Task: estimate the HSE06 hybrid DFT result for CaMg2O4Zn (space group Pmm2) (remark: doubtful: it includes the strain energy of another functional's geometry).
Answer: energy of mixing ΔE_mix (reference states: MgZnO2 and MgCaO2, both in space group Pmmn) 30.67 meV/atom